An O atom (bonded to 3 Ga; 2.48 Å from the defect) at interstitial H (charge -1; as H on metal; nearest metals Zn at 1.6 Å, Ga at 2.0 Å, Zn at 2.2 Å, Zn at 2.8 Å and Ga at 2.9 Å) in amorphous InGaZnO4 (cooled at 3 K/ps) was studied in HSE06 on r2SCAN geometries (remark: such values missed their lab check; a learned potential made the glass; usually not the lowest form at this charge), where its ¹⁷O QCC (C_Q) equals 6.49 MHz. Within r2SCAN+rVV10, the reaction C4H10O3P* + H* → BuPO3H2 at a full inhibitor layer of butylphosphonic acid (bound by BuPO3H2 + OH* → PC4H10O3* + H2O; 3.4 per nm²) on OH-terminated amorphous SiO$_{2}$ (4.1 OH nm⁻²) (slab cell with a surface area of 1.45 nm²) (remark: one patch of a glass that a learned potential made; other bonds change too; the slab has a lower form) is found to have a length of the new O-Si bond in the product of 1.67 Å. Within transition-state theory on r2SCAN-D4//ωB97M-V, the gas-phase reaction IrCl3 + H2 → IrHCl2 + HCl (remark: not checked against measurements; oxidative addition wasn't searched) is found to have a log10 of the rate per molecule in s⁻¹ at a co-reactant partial pressure of 100 Pa and 200 °C of 2.0, a log10 of the rate per molecule in s⁻¹ at a co-reactant partial pressure of 100 Pa and 300 °C of 2.5 and a log10 of the rate per molecule in s⁻¹ at a co-reactant partial pressure of 100 Pa and 400 °C of 2.8. A surface Hf atom (bonded to 6 O, and to O of the adsorbate; 1.1 Å below the adsorbate-free surface's top heavy atom) beside reacted acetylacetone (enol) (split into C5H7O2 (on Hf) and H (on O)) on bare monoclinic HfO2(001) (coverage 0.95 per nm²) was studied in r2SCAN ΔSCF on r2SCAN+rVV10 geometries (remark: its lab check passed, but had no case like this; the surface is metastable, as it has a lower form; its calibration, in a metal, may not carry over; other products may be lower; less sure for a transition metal in a compound), where its binding energy E$_{b}$ of the hafnium 4f7/2 level with respect to the vacuum level of the surface without adsorbates (calibrated to one measured line) equals 22.06 eV. A C atom (bonded to 3 H and C; 3.3 Å above the adsorbate-free surface's top heavy atom; one of 3 alike) of intact adsorbed Si(OEt)4 on RuAl(110) (clean surface) (at a coverage of 1.00/nm²) was studied in r2SCAN ΔSCF on r2SCAN+rVV10 geometries (remark: its lab check passed, but had no case like this; at best metastable, as a reacted form is lower), where its C 1s XPS peak position on a Fermi-referenced binding-energy scale calibrated with one measured line equals 284.81 eV. Within RPBE on r2SCAN geometries, slip on (001) with slip vector [110] in RhSi in P2$_{1}$3, #198 (glide plane in the 1.43 Å interlayer gap) (remark: not checked against measurements) is found to have an unstable stacking energy, atoms relaxed only perpendicular to the fault plane of 1885 mJ/m². An O atom (bonded to 3 In and 1 Ga; 3.45 Å from the defect) at interstitial H (charge +1; as a hydroxyl; nearest metals Ga at 2.4 Å, In at 2.6 Å, Ga at 2.9 Å, In at 3.0 Å and In at 3.2 Å) in amorphous In-Ga oxide (In:Ga = 1:1) was studied in LAK on r2SCAN geometries (remark: such values missed their lab check; a learned potential made the glass), where its ¹⁷O QCC (C_Q) equals -2.14 MHz. polar orthorhombic (Pca21) HfO$_{2}$ with Si on 6.25% of the cation sites (uniform switching through the tetragonal structure, (111) film, ε$_{biax}$ = 0%, one quasirandom Hf$_{30}$Si$_{2}$O$_{64}$ cell) was studied in r2SCAN+rVV10 (remark: not checked against measurements; the tetragonal structure is distorted), where its ferroelectric switching barrier equals 28.4 meV per formula unit, its relative energy of the reversed state (initial state = 0, dopants not redistributed) equals 15.6 meV per formula unit, its spontaneous polarization P$_{s}$ (half the switched charge along c) equals 41.4 μC/cm² and its out-of-plane component of the spontaneous polarization (P$_{s}$) equals 24.3 μC/cm². An O atom (bonded to 3 In; 3.61 Å from the defect) at an O vacancy holding one H (charge +1; as H on metal; the missing O was bonded to 2 In and 1 Ga; nearest metals In at 2.0 Å, In at 2.2 Å, Ga at 2.9 Å, In at 3.3 Å and In at 3.9 Å) in In-Ga-Zn oxide (amorphous, 4:1:1 metal atomic ratio) was studied in r²SCAN (remark: not checked against measurements; a learned potential made the glass; includes a lasting rearrangement of the glass; without the cell's charged background, about 0.2 eV higher per unit of positive charge; with the core hole its sign may differ), where its initial-state O 1s core-level binding energy shift relative to the O average in the defect-free film equals -0.56 eV and its initial-state contribution to the O 1s binding energy shift, referenced to the same atom with no defect present equals -0.08 eV. An Al atom (bonded to 3 N at 1.88 to 1.91 Å; 1.9 Å from the defect's centre; 6.0 Å into the Al0.25Ga0.75N from the interface at the Ga face (0001) of Al0.25Ga0.75N) at an N vacancy (charge 0; spin moment 1 μB; 6.1 Å into the Al0.25Ga0.75N from the interface at the N face (000-1) of Al0.25Ga0.75N) in a stack of Al2O3 on Al0.25Ga0.75N(0001) was studied in PBEsol ΔSCF on HSE06 geometries (remark: atoms' shifts narrowly missed their lab check; one small model of the interface; the glass has partly ordered; the mean of any spin-split line; includes a move of the unpaired electrons, which photoemission may not show; the frozen core made Al's shifts 12% off in test molecules), where its Al 2p core-level shift relative to the mean binding energy inside defect-free Al$_{0.25}$Ga$_{0.75}$N equals 0.15 eV. Within vdW-DF2, HI adsorbate on the clean (111) surface of copper (undissociated, 1.14 molecules/nm²) (remark: the same calculation in r2SCAN+rVV10 missed its lab check; at best metastable, as a reacted form is lower in r2SCAN+rVV10) is found to have an E$_{slab}$+ads − E$_{slab}$ − E$_{ads}$,free of -0.21 eV. Within ωB97M-V//r2SCAN+rVV10, AlCl3 on hydroxyl-covered β-Ga2O3(010), terminal OH density 5.8 nm⁻², bridging OH density 5.8 nm⁻² (coverage 0.73 per nm², reacted: split into AlCl2 (on O) and Cl (on Ga), 1 Al-Cl bond opened) (remark: not checked against measurements; counts from the monomer, though the vapour can be largely dimers; other products may be lower) is found to have an adsorption energy with surface reaction, referenced to the gas-phase molecule (exothermic negative) of -3.15 eV. antipolar o-Hf$_{0.5}$Zr$_{0.5}$O$_{2}$ (Pbca) with 6.25% Ga cation substitution compensated by 1.56% vacancies on the O sublattice (on a (001) polar-phase template at 0% epitaxial strain, in its own energetically favored orientation, one Hf$_{15}$Zr$_{15}$Ga$_{2}$O$_{63}$ quasirandom configuration) was studied in LDA (remark: not checked against measurements), where its film energy relative to the polar orthorhombic phase (Pca2_1) film equals -3.6 meV per formula unit. an interstitial metal atom, Cd, in a-SiN:H with hydrogen concentration of 20 at.% (E$_{F}$ = E$_{CBM}$ − E$_{g}$/2) was studied in r2SCAN+rVV10 on r2SCAN geometries (remark: not checked against measurements; the glass is a bond-switching model; no lower charge was tried), where its energetically favoured charge state equals 0.00 e. Within HSE06 on r2SCAN geometries, an In atom (bonded to 7 O; 3.72 Å from the defect) at an O vacancy (charge 0; the missing O was bonded to 3 In; nearest metals In at 1.8 Å, In at 1.8 Å, In at 2.5 Å, In at 3.4 Å and In at 3.7 Å) in In$_{2}$O$_{3}$ in the amorphous phase (remark: such values missed their lab check, which had only other elements; a learned potential made the glass) is found to have a ¹¹⁵In quadrupolar coupling constant C_Q of -90 MHz. Within r2SCAN on r2SCAN+rVV10 geometries, a Cl atom (in Cl3Hf; bonded to Hf, and to Y of the surface; accepting an H bond from O) of the adsorbed product of the step O-H* + HfCl4 → O-HfCl3* + HCl on hydroxylated (111)-oriented slab of bixbyite Y$_{2}$O$_{3}$ with 3.1 bridged OH groups per nm² (at a coverage of 0.52/nm²) (remark: the product may have lower forms) is found to have an initial-state Bader charge of Cl (no core hole) of -0.77 e, a final-state Bader charge of Cl, including the core-hole charge of 0.01 e and a Bader electron gain ΔN of the adsorbate in response to core ionization (overestimates the transferred charge) of 0.23. The reaction Mo(CO)6 → Mo(CO)5* + CO at a full inhibitor layer of hexafluoroacetylacetone (enol) (bound by Hhfac + NH2* → C5HO2F6* + NH3; 1.7 per nm²), less one molecule per cell, on amorphous Si3N4 with 4.3 NH2 and 4.3 NH per nm² (1.16 nm² cell, gas at 10 Pa) was studied in transition-state theory on optB88-vdW//r2SCAN+rVV10 (remark: not checked against measurements; its edge-sharing tetrahedra may be unusually reactive; one patch of a glass that a learned potential made; the slab has a lower form; with estimated vibrations), where its log k (base 10, k in s⁻¹) for the surface reaction from the adsorbed state at 250 °C equals -3.0. dissociative electron capture by gaseous GeI$_{2}$ to give GeI + I⁻ was studied in PBE0-D3(BJ)//ωB97X-D3(BJ) (remark: not checked against measurements), where its E$_{th}$ (thermochemical, 0 K) equals -0.23 eV. Within optB88-vdW//rev-vdW-DF2, Ru(CH2CHCHCH2)(PhEt) adsorbed on Ru(10-15) (PhEt: ethylbenzene) (remark: the same calculation in rev-vdW-DF2 missed its lab check) is found to have a chemisorption or physisorption energy (negative if bound) of -4.45 eV and a formation energy with Ru(s), CH$_{4}$(g) and H$_{2}$(g) as reference states of 8.58 eV. an extra La atom in hydrogenated amorphous carbon (a-C:H) with 36% H (Fermi level at mid-gap) was studied in PBEsol on r2SCAN geometries (remark: not checked against measurements; the glass is a bond-switching model; no lower charge was tried), where its energetically favoured charge state equals 0.00 e. An O atom (bonded to 1 In, 1 Ga and 2 Zn at 1.88 to 2.16 Å) in amorphous In-Ga-Zn oxide (In:Ga:Zn = 2:2:1) (defect-free, quenched sample 2) was studied in r2SCAN with semicore states (remark: such values missed their lab check; a learned potential made the glass), where its ¹⁷O QCC (C_Q) equals 2.10 MHz. Within rev-vdW-DF2, H* on Si-precovered, Ni/Si-terminated NiSi(111) (13.0 Si*/nm²) (lateral cell area: 1.54 nm²) (remark: this method missed its lab check on clean surfaces; the search may have missed a lower arrangement of the layer; the clean surface's cell may differ in width) is found to have an adsorption energy difference from the bare surface (positive if weaker) of 0.04 eV. Within r2SCAN+rVV10, the Co interstitial ($\mathrm{Co_{i}}$) in α-GeSe (remark: this charge state isn't settled) is found to have a d$_{min}$(Co–Ge), q = +2 of 2.27 Å, a d$_{min}$(Co–Ge), q = +1 of 2.29 Å, a d$_{min}$(Co–Ge), q = 0 of 2.31 Å and a d$_{min}$(Co–Ge), q = -1 of 2.26 Å. Within ωB97X-D3(BJ), gaseous BMe2(OMe)⁺ (doublet, cation of: methoxydimethylborane) is found to have a maximum Hirshfeld spin population on a single CH3 ligand of 0.46 and a Hirshfeld spin pop. on OMe of 0.17. A surface O atom (bonded to H and 2 Al, and to Ir of the adsorbate; donating 2 H bonds to O; level with the adsorbate-free surface's top heavy atom; one of 2 alike) beside the adsorbed product of the step O-H* + Ir(acac)3 → O-Ir(acac)2* + Hacac on hydroxylated α-Al2O3(0001), with 15.3 bridging OH per nm² (coverage 0.73 per nm²) was studied in PBEsol ΔSCF on r2SCAN+rVV10 geometries (remark: its lab check passed, but had no case like this; the product may have lower forms), where its binding energy E$_{b}$ of the oxygen 1s level with respect to the vacuum level of the surface without adsorbates (calibrated to one measured line) equals 536.49 eV and its XPS chemical shift of O 1s from the substrate component equals 2.15 eV. Within DD-PBE0 on HSE06 geometries, the C interstitial ($\mathrm{C_{i}}$) in diamond cubic Si (charge +1, spin 1/2, about C2v symmetry, nucleus: Si with 4 Si at 2.29 to 2.36 Å, 3.39 Å from the atom with the most spin, mean of 2 alike) is found to have a N↑ − N↓ in the atom's Voronoi cell of 0.037 electrons. Within r2SCAN-D4//ωB97X-D3(BJ), gaseous SeF5 (name: selenium pentafluoride) (remark: not checked against measurements) is found to have a vertical ionization energy of 12.11 eV, an adiabatic ionization energy of 10.94 eV, an E(neutral) − E(anion) with both at the neutral equilibrium geometry of 3.75 eV and a negative-ion vertical detachment energy of 5.60 eV. Within r2SCAN+rVV10, a surface Mo atom (bonded to 2 O and 10 Mo, and to O of the adsorbate; 1.1 Å below the adsorbate-free surface's top heavy atom) beside reacted HCOOH (split into CHO2 (on Mo) and H (on O)) on Mo(110), with half a layer of O in threefold hollows (2×1) (coverage 0.89 per nm²) (remark: other products may be lower) is found to have a Mo-O bond length (min) of 2.04 Å, a max. Mo-O bond distance of 2.06 Å, a d$_{min}$(Mo–Mo) of 2.62 Å, a length of the longest molybdenum–molybdenum bond of 3.17 Å and a surface–adsorbate Mo–O bond length of 2.47 Å. Within ωB97M-V//ωB97X-D3(BJ), the gas-phase dissociation HfCl3(NHtBu) → HfCl3 + NHtBu (remark: not checked against measurements) is found to have a BDE(0 K) of 4.57 eV. Within PBEsol (partly with r2SCAN force constants) + T-matrix and Boltzmann transport, an Y dopant on a Mg site (YMg) in B1 MgO (N$_{defect}$ = 1e20 cm^-3, charge state +1, free-carrier scattering omitted) (remark: the same calculation in r2SCAN missed its lab check on dopants that give free carriers) is found to have a mean phonon-defect scattering rate at 2 THz (mass perturbation only) of 0.99 ns⁻¹, a mean phonon-defect scattering rate at 3 THz (mass perturbation only) of 9.2 ns⁻¹, a mean phonon-defect scattering rate at 4 THz (mass perturbation only) of 94 ns⁻¹, a mean phonon-defect scattering rate at 6 THz (mass perturbation only) of 99 ns⁻¹, a mean phonon-defect scattering rate at 8 THz (mass perturbation only) of 28 ns⁻¹ and a mean phonon-defect scattering rate at 12 THz (mass perturbation only) of 19 ns⁻¹. The reaction Cl* + H* → HCl(g) (recombinative desorption) at the two atoms of one dimer (Si-Cl and C-H) on otherwise H-covered Si(001)-2×1 (2.36 nm² cell) was studied in ωB97M-V//r2SCAN+rVV10 (remark: r2SCAN+rVV10 missed its lab check on barriers; a lower path may exist), where its activation barrier equals 3.22 eV, its reverse barrier height with respect to the products in their adsorbed state equals 0.20 eV and its energetic span δE, max(E$_{j}$ − E$_{i}$) with state j after state i, desorption included equals 3.34 eV. An O atom (neighbours Zn at 2.05 Å (which has 4 O), Ga at 2.08 Å (4 O), In at 2.16 Å (6 O), In at 2.19 Å (6 O); 3.81 Å from the defect) at interstitial H (charge -1; as H on metal; nearest metals Ga at 1.8 Å, In at 2.1 Å, Zn at 2.6 Å, Zn at 2.7 Å and In at 3.0 Å) in amorphous In-Ga-Zn oxide (In:Ga:Zn = 2:1:1) was studied in HSE06 ΔSCF on r2SCAN geometries (remark: not checked against measurements; a learned potential made the glass; usually not the lowest form at this charge; without the cell's charged background, about 0.2 eV higher per unit of positive charge), where its O 1s core-level shift (CLS) from the mean O binding energy in the pristine film equals -0.28 eV.